## rhombohedral NiGaF$_{6}$ (R-3, No. 148)
PET-OMat-S (machine-learned potential) results
elastic stiffness c44: 61.24 GPa
Poisson's ratio (Voigt–Reuss–Hill average): 0.136
longitudinal sound velocity v$_{l}$ (polycrystalline): 4.912 km s⁻¹
polycrystalline shear wave velocity: 3.188 km s⁻¹
Debye temperature from elastic wave velocities: 454.5 K